| Formula | Space group | Case | Functional | Electron work function [eV] |
|---|---|---|---|---|
| TaNiP | Pnma, #62 | (010)-oriented surface, 5.3 Å slab | TM | 4.58 |
| Pt8Ag | P-31m, #162 | (0001)-oriented surface, 20.4 Å slab | MS1 | 5.69 |